Calculated properties

Compound; Symmetry; Case; Theory; Work function [eV]
Fe13Si2; P-1; (01-1) surface; r2SCAN; 4.0
ThWB4; Cmmm; (010)-oriented surface; r2SCAN; 3.1
Hf4N; Cmce; (041) surface; r²SCAN+rVV10; 4.1
TiWB; Cmcm; (101) surface; r2SCAN; 4.7
Zr2N; P-31m; (10-11)-oriented surface; r2SCAN; 2.9
hexagonal FeGe; P6/mmm; (10-10) surface; r2SCAN; 4.5
La5Ni2Cu5; C2/m; (310)-oriented surface, spin-restricted; r2SCAN; 3.0
Hf2GaN; P63/mmc; (10-11)-oriented surface; r²SCAN+rVV10; 4.0
V2Mn3Ga; P-3m1; (10-13) surface; r2SCAN; 4.5
FeSi-type PdAl; -; (100)-oriented surface; r2SCAN; 4.4
Ti6ON; P-31c; (11-22) surface; r2SCAN; 3.9
SrPtSi; P213; (201) surface; r²SCAN+rVV10; 3.5